First-principles data

clean TiN(100) versus NH2/NH-terminated amorphous Si3N4 (4.3 and 4.3 nm⁻², respectively), initial uptake of tricarbonyl(1,3-cyclohexadiene)ruthenium after the inhibitor butanethiol (100 Pa; a layer with a one-molecule gap in each cell wherever it stays), precursor pressure of 10 Pa by transition-state theory on rev-vdW-DF2//r2SCAN+rVV10 (no better than guessing on published processes) (remark: this method missed its lab check on sticking probabilities; first steps on ideal surfaces, not a film's selectivity; one patch of a glass that a learned potential made; the slab has a lower form; this approach missed its lab check on selectivity; uptake on TiN(100) is rough) => log10 of the uptake rate on TiN(100) over that on Si3N4 (150 °C) -18.2, log10 of the uptake rate on TiN(100) over that on Si3N4 (250 °C) -15.1, log10 of the uptake rate on TiN(100) over that on Si3N4 (350 °C) -13.0